BaNb2O6 (Pbam, No. 55)
functional: r2SCAN
density: 5.57 g/cm³
energy above competing phases: -51 meV/atom
cohesive energy: 6.67 eV/atom
measured: BaNb2O6 (phase not stated): density 5.44 g/cm³

Ca2PuF7 (Immm, No. 71)
functional: r2SCAN
density: 5.82 g/cm³
energy above competing phases: 91 meV/atom
cohesive energy: 5.49 eV/atom

AcOCl (R-3m, No. 166)
functional: r2SCAN+rVV10
density: 6.27 g/cm³
energy above competing phases: 168 meV/atom
cohesive energy: 6.09 eV/atom
measured: AcOCl (tetragonal, P4/nmm): density 7.23 g/cm³

Cs6Cu3Cl10 (Fmmm, No. 69)
functional: r2SCAN+rVV10
density: 3.56 g/cm³
energy above competing phases: 31 meV/atom
cohesive energy: 3.33 eV/atom

Gd2PdN2 (I4/mmm, No. 139)
functional: PBE
density: 9.44 g/cm³
energy above competing phases: -31 meV/atom
cohesive energy: 5.62 eV/atom
states at Fermi level: 0.02 per eV per atom

NdOBr (P4/nmm, No. 129)
functional: PBE
density: 5.40 g/cm³
energy above competing phases: -107 meV/atom

Ta3W2Ge3C (P6_3/mcm, No. 193)
functional: r2SCAN
density: 14.42 g/cm³
energy above competing phases: 86 meV/atom
cohesive energy: 6.79 eV/atom
states at Fermi level: 0.46 per eV per atom

NaBa2GdTe4 (I4/mmm, No. 139)
functional: r2SCAN+rVV10
density: 5.23 g/cm³
energy above competing phases: 94 meV/atom
cohesive energy: 4.22 eV/atom

Li7Co3O8(O2) (C2/m)
functional: r2SCAN+U
density: 3.98 g/cm³
energy above competing phases: 71 meV/atom

LiMn2Ge (F-43m, No. 216)
functional: PBE
density: 6.24 g/cm³
energy above competing phases: 61 meV/atom
cohesive energy: 3.41 eV/atom
states at Fermi level: 0.49 per eV per atom

Sc2O(OH)2Br2·H2O (P-1, No. 2)
functional: r2SCAN+rVV10
density: 3.22 g/cm³
energy above competing phases: 19 meV/atom
cohesive energy: 4.75 eV/atom

K6Ca(NO3)8 (R3m, No. 160)
functional: r2SCANh
density: 2.13 g/cm³
energy above competing phases: 20 meV/atom

BeNiCo3O8 (R3m)
functional: r2SCAN+U
density: 5.31 g/cm³
energy above competing phases: 106 meV/atom

ScZr3 (Pm-3m, No. 221)
functional: PBE
density: 5.69 g/cm³
energy above competing phases: 55 meV/atom
cohesive energy: 5.65 eV/atom
states at Fermi level: 1.55 per eV per atom

VSI (P2_1/m, No. 11)
functional: r2SCAN+rVV10
density: 4.54 g/cm³
energy above competing phases: 30 meV/atom
cohesive energy: 4.13 eV/atom

Sc3Al (P6_3/mmc, No. 194)
functional: PBE
density: 3.08 g/cm³
energy above competing phases: -6 meV/atom
cohesive energy: 4.22 eV/atom
states at Fermi level: 1.44 per eV per atom

MnAuF5 (P4/mmm, No. 123)
functional: r2SCAN+U
density: 4.65 g/cm³
energy above competing phases: 75 meV/atom
states at Fermi level: 0.15 per eV per atom

Ni (Fm-3m), no spin
functional: r2SCAN
density: 9.38 g/cm³
cohesive energy: 4.53 eV/atom
states at Fermi level: 3.422 per eV per atom
measured: Ni (Fm-3m): density 8.91 g/cm³ (300 K, bulk), cohesive energy 4.46 eV per atom

CuTaF8 (C2/m), no spin
functional: r2SCAN
density: 5.17 g/cm³
cohesive energy: 4.47 eV/atom

Ce2B7C (P4bm)
functional: PBE
density: 6.00 g/cm³
energy above competing phases: 77 meV/atom
cohesive energy: 6.53 eV/atom
states at Fermi level: 0.61 per eV per atom

alpha-P3N5 (C2/c, No. 15)
functional: r2SCAN
density: 2.74 g/cm³
energy above competing phases: -158 meV/atom
cohesive energy: 4.68 eV/atom
measured: P3N5 (phase not stated): density 2.77 g/cm³ (crystal or theoretical maximum density)

NiBe5B (P4/mmm, No. 123)
functional: r2SCAN
density: 3.35 g/cm³
energy above competing phases: 63 meV/atom
cohesive energy: 4.42 eV/atom
states at Fermi level: 0.16 per eV per atom

MoPt2 (Immm, No. 71)
functional: r2SCAN
density: 17.81 g/cm³
energy above competing phases: -70 meV/atom
cohesive energy: 6.05 eV/atom
states at Fermi level: 0.60 per eV per atom

RuReO4 (I4_1md, No. 109)
functional: PBEsol
density: 9.23 g/cm³
states at Fermi level: 0.54 per eV per atom